hydroxylated α-cristobalite SiO2(101) (single silanols, 4.9 OH/nm²), surface O atom (bonded to H and Si, and to Hf of the adsorbate; level with the adsorbate-free surface's top heavy atom) beside the adsorbed product of the step O-HfCl2(OH)* + H2O → O-HfCl(OH)2* + HCl (earlier: HfCl4 binds at O-H and loses Cl as HCl, then H2O replaces the grafted group's Cl with OH, releasing HCl), adsorbed at an areal density of 0.61/nm² by r2SCAN on r2SCAN+rVV10 geometries (remark: the product may have lower forms) → Bader charge on O in the ground state -1.45 e, Bader charge of O with the core hole (hole charge included) -0.87 e
clean α-Al2O3(0001), surface O atom (bonded to H and 3 Al; 0.1 Å below the adsorbate-free surface's top heavy atom) beside reacted H2Se (split into HSe (on Al) and H (on O)), adsorbed at an areal density of 0.73/nm² by r2SCAN on r2SCAN+rVV10 geometries (remark: other products may be lower) → Bader charge on O in the ground state -1.54 e, Bader charge of O with the core hole (hole charge included) -0.98 e